Computed values

crystal & system & method & remark & smallest bonded N–C distance [Å] & longest N-C bond distance [Å] & r(N-Mo) [Å] & z − z(top heavy atom of the adsorbate-free surface) [Å] \\
\hline
a-SiO₂ (4.1 F/nm²) & N atom (in C8H24MoN4; bonded to 2 C and Mo; one of 3 alike) of reacted Mo(NMe2)4 (inserted into a surface Si-O bond), coverage 0.69 per nm² & r2SCAN+rVV10 & one small patch, and a learned potential made the glass; the surface is metastable, as it has a lower form; other products may be lower & 1.45 & 1.46 & 1.95 & 0.7 \\